Calculated properties

When Ru(10-11): cyclo[C(CHC)CH(O)CHCCHCH]* → cyclo[C(CHC)CH(O)CHCCCH]* + H* is calculated with harmonic transition-state theory on optB88-vdW//rev-vdW-DF2 (remark: the same calculation in rev-vdW-DF2 missed its lab check on barriers), the log10(kf/s⁻¹) at 200 °C is 6.6, the log10(kf/s⁻¹) at 300 °C is 7.8, the log10(kf/s⁻¹) at 400 °C is 8.6 and the log10 of the reverse rate coefficient in s⁻¹ per surface site at 300 °C, for unit coverages of the reacting species is 7.2.

When the reaction MoH2Cp2* + H* → MoHCp2* + H2* on Mo(110) precovered with 4.6 H per nm² (1.75 nm² cell) is calculated with harmonic transition-state theory on rev-vdW-DF2 (remark: this method missed its lab check on clean surfaces' barriers; only an estimate, as no saddle converged; may be too fast, as any rise to the separated fragments isn't counted), the log10 of the forward reaction rate per site in s⁻¹ at unit coverages and 200 °C is -11.9, the log10 of the forward reaction rate per site in s⁻¹ at unit coverages and 300 °C is -7.5 and the log10 of the forward reaction rate per site in s⁻¹ at unit coverages and 400 °C is -4.4.

When the reaction Ti(CH3CH(CH3)O)2(NH3)* → Ti(CH3CH(CH3)O)2(NH2)* + H* on N/Ti-terminated TiN(100) is calculated with harmonic transition-state theory on rev-vdW-DF2 (remark: this method missed its lab check on barriers; the barrier may be too low, as DFT didn't follow the whole path), the log10(kf/s⁻¹) at 200 °C is 8.7, the log10(kf/s⁻¹) at 300 °C is 9.3, the log10(kf/s⁻¹) at 400 °C is 9.7 and the log10 of the reverse rate coefficient in s⁻¹ per surface site at 300 °C, for unit coverages of the reacting species is 6.1.

We ran harmonic transition-state theory on optB88-vdW//rev-vdW-DF2 on the reaction IrO(CH2CHCH2)* → IrO* + CH2CHCH2* on Ir(111) (remark: the same calculation in rev-vdW-DF2 missed its lab check on barriers) and found that its log10(kf/s⁻¹) at 200 °C is 8.2, its log10(kf/s⁻¹) at 300 °C is 9.0, its log10(kf/s⁻¹) at 400 °C is 9.6 and its log10 of the reverse rate coefficient in s⁻¹ per surface site at 300 °C, for unit coverages of the reacting species is 3.5.

When the reaction BHCl* → BH* + Cl* on Ni(111) is calculated with harmonic transition-state theory on optB88-vdW//rev-vdW-DF2 (remark: the same calculation in rev-vdW-DF2 missed its lab check on barriers; the saddle has no imaginary mode on a rigid slab), the log10(kf/s⁻¹) at 200 °C is 7.7, the log10(kf/s⁻¹) at 300 °C is 8.6, the log10(kf/s⁻¹) at 400 °C is 9.2 and the log10 of the reverse rate coefficient in s⁻¹ per surface site at 300 °C, for unit coverages of the reacting species is 6.2.

We ran harmonic transition-state theory on r2SCAN+rVV10//rev-vdW-DF2 on the reaction Mo(cyclo[CCHCHCHCHCH])(C6H6)* → Mo(C6H6)* + cyclo[CCHCHCHCHCH]* on Mo/N-terminated β-Mo2N(001) (remark: the same calculation in rev-vdW-DF2 missed its lab check on barriers; a much lower path may exist) and found that its log10(kf/s⁻¹) at 200 °C is -8.3, its log10(kf/s⁻¹) at 300 °C is -4.6, its log10(kf/s⁻¹) at 400 °C is -2.0 and its log10 of the reverse rate coefficient in s⁻¹ per surface site at 300 °C, for unit coverages of the reacting species is 3.2.

We ran harmonic transition-state theory on optB88-vdW//rev-vdW-DF2 on the reaction Nb(N(CH3)2)5* + H* → Nb(N(CH3)2)4* + HN(CH3)2* on Si-terminated NbSi2(10-12) (remark: the same calculation in rev-vdW-DF2 missed its lab check on barriers; the saddle is only one stage's, and another may be higher; DFT didn't follow the whole path) and found that its log10 of the forward reaction rate per site in s⁻¹ at unit coverages and 200 °C is 6.9, its log10 of the forward reaction rate per site in s⁻¹ at unit coverages and 300 °C is 7.8, its log10 of the forward reaction rate per site in s⁻¹ at unit coverages and 400 °C is 8.5 and its log10 of the reverse rate coefficient in s⁻¹ per surface site at 300 °C, for unit coverages of the reacting species is -1.4.

When the reaction SiHCl3* → SiHCl2* + Cl* on Rh(211) is calculated with harmonic transition-state theory on rev-vdW-DF2 (remark: this method missed its lab check on barriers; it probably has a faster way to split; the saddle is mainly another motion than the bond's breaking; further bonds break past the saddle), the log10(kf/s⁻¹) at 200 °C is 12.5, the log10(kf/s⁻¹) at 300 °C is 12.6, the log10(kf/s⁻¹) at 400 °C is 12.6, the log10 of the reverse rate coefficient in s⁻¹ per surface site at 300 °C, for unit coverages of the reacting species is -4.2 and the reactive sticking coefficient at 300 °C (log10) is 0.0.

We ran harmonic transition-state theory on RPBE//rev-vdW-DF2 on SiFI3* ⟶ SiFI2* + I* at the Si-terminated (011) facet of IrSi (lattice constants b < a < c) (remark: no saddle, as the path falls straight to the products; the reactant is unbound in this method, so this means little) and found that its log10(kf/s⁻¹) at 200 °C is 12.4, its log10(kf/s⁻¹) at 300 °C is 12.4 and its log10(kf/s⁻¹) at 400 °C is 12.3.

We ran harmonic transition-state theory on rev-vdW-DF2 on the fragmentation of the cyclic adsorbate C(CH2CH3)(SiCl3)CHCHCHCH into ethyl-Cp and SiCl3 adspecies on the silicon-terminated (111) facet of NiSi2 (remark: this method missed its lab check on barriers) and found that its log10(kf/s⁻¹) at 200 °C is -0.3, its log10(kf/s⁻¹) at 300 °C is 2.4, its log10(kf/s⁻¹) at 400 °C is 4.3, its log10 of the reverse rate coefficient in s⁻¹ per surface site at 300 °C, for unit coverages of the reacting species is -7.0 and its reactive sticking coefficient at 300 °C (log10) is -9.0.

When the SiHF2_ads → SiHF_ads + F_ads step on the Ru/Si-terminated surface of CsCl-type RuSi(110) is calculated with harmonic transition-state theory on optB88-vdW//rev-vdW-DF2 (remark: the same calculation in rev-vdW-DF2 missed its lab check on barriers), the log10(kf/s⁻¹) at 200 °C is 1.4, the log10(kf/s⁻¹) at 300 °C is 3.5, the log10(kf/s⁻¹) at 400 °C is 4.9 and the log10 of the reverse rate coefficient in s⁻¹ per surface site at 300 °C, for unit coverages of the reacting species is 10.0.

When the reaction Ti(CH3NCH2)(N(CH3)2)2(Cp)* → Ti(N(CH3)2)2(Cp)* + CH3NCH2* on Al-terminated Al3Ti(110) is calculated with harmonic transition-state theory on r2SCAN+rVV10//rev-vdW-DF2 (remark: the same calculation in rev-vdW-DF2 missed its lab check on barriers; may include the slab's own magnetism), the log10(kf/s⁻¹) at 200 °C is 7.9, the log10(kf/s⁻¹) at 300 °C is 8.6, the log10(kf/s⁻¹) at 400 °C is 9.2 and the log10 of the reverse rate coefficient in s⁻¹ per surface site at 300 °C, for unit coverages of the reacting species is 0.0.

When the reaction cyclo[C(CH3)CH2CH2CH2CH2]* → cyclo[C(CH3)CH2CH2CH2CH]* + H* on Si-terminated ZrSi2(021) (axes c < a < b) is calculated with harmonic transition-state theory on RPBE//rev-vdW-DF2, the log10(kf/s⁻¹) at 200 °C is -2.2, the log10(kf/s⁻¹) at 300 °C is 0.3, the log10(kf/s⁻¹) at 400 °C is 2.1 and the log10 of the reverse rate coefficient in s⁻¹ per surface site at 300 °C, for unit coverages of the reacting species is 1.7.

When H2* → 2 H* on W(110) is calculated with harmonic transition-state theory on rev-vdW-DF2 (remark: this method missed its lab check on barriers), the log10(kf/s⁻¹) at 200 °C is 13.0, the log10(kf/s⁻¹) at 300 °C is 13.1, the log10(kf/s⁻¹) at 400 °C is 13.1, the log10 of the reverse rate coefficient in s⁻¹ per surface site at 300 °C, for unit coverages of the reacting species is 4.6 and the reactive sticking coefficient at 300 °C (log10) is 0.0.

When the reaction Ti(CH3NCH2)* → Ti* + CH3NCH2* on Si-terminated C49-TiSi2(021) (axes a < c < b) is calculated with harmonic transition-state theory on optB88-vdW//rev-vdW-DF2 (remark: the same calculation in rev-vdW-DF2 missed its lab check on barriers; the surface itself rearranges), the log10(kf/s⁻¹) at 200 °C is -0.5, the log10(kf/s⁻¹) at 300 °C is 1.7, the log10(kf/s⁻¹) at 400 °C is 3.2 and the log10 of the reverse rate coefficient in s⁻¹ per surface site at 300 °C, for unit coverages of the reacting species is 6.6.

When the reaction SiH3I* → SiH3* + I* on Si-terminated Mo3Si(110) is calculated with harmonic transition-state theory on r2SCAN+rVV10//rev-vdW-DF2 (remark: the same calculation in rev-vdW-DF2 missed its lab check on barriers; it probably has a faster way to split), the log10(kf/s⁻¹) at 200 °C is 12.0, the log10(kf/s⁻¹) at 300 °C is 12.1, the log10(kf/s⁻¹) at 400 °C is 12.2, the log10 of the reverse rate coefficient in s⁻¹ per surface site at 300 °C, for unit coverages of the reacting species is 9.5 and the reactive sticking coefficient at 300 °C (log10) is 0.0.